## orthorhombic ordered InP0.75Sb0.25 (space group Amm2, No. 38)
SevenNet-0 (machine-learned potential) results
enthalpy of formation: -0.15 eV atom⁻¹

## orthorhombic Ga3Al3NP5 (space group Pmm2, No. 25)
LDA results
enthalpy of formation: -0.47 eV atom⁻¹

## rock-salt MoN
PBE results
enthalpy of formation: -0.04 eV atom⁻¹
lab value: MoN (phase not stated): formation enthalpy = -70 kJ/mol

## trigonal SrMn2P2O8 (space group P-3, No. 147)
PBE+U results
enthalpy of formation: -2.81 eV atom⁻¹

## trigonal Co2Ag3Cu11 (space group P3m1, No. 156)
MACE-MPA-0 (machine-learned potential) results
enthalpy of formation: 0.15 eV atom⁻¹

## orthorhombic SbNbO4 (space group Cmmm, No. 65)
r2SCAN results
remark: doubtful: it includes the strain energy of another functional's geometry
enthalpy of formation: -2.05 eV atom⁻¹

## cubic AlN (space group F-43m, No. 216)
LDA results
enthalpy of formation: -1.67 eV atom⁻¹
lab value: AlN (hexagonal, P63mc): formation enthalpy = -318 kJ/mol (298 K)

## monoclinic In4GaBAs6 (space group Cm, No. 8)
rSCAN results
remark: doubtful: it includes the strain energy of another functional's geometry
enthalpy of formation: -0.19 eV atom⁻¹

## K6V2O7 (space group P21/c)
PBE+U results
enthalpy of formation: -2.12 eV atom⁻¹

## SnGe (space group P63/mmc)
RPBE results
remark: doubtful: it includes the strain energy of another functional's geometry
enthalpy of formation: 0.22 eV atom⁻¹

## TiNbS3Se (space group P3m1)
PET-OMAD-S (machine-learned potential) results
remark: doubtful: it includes the strain energy of another functional's geometry
enthalpy of formation: -1.17 eV atom⁻¹

## monoclinic Sb2SiWO8 (space group Pm, No. 6)
r2SCAN results
remark: doubtful: it includes the strain energy of another functional's geometry
enthalpy of formation: -1.94 eV atom⁻¹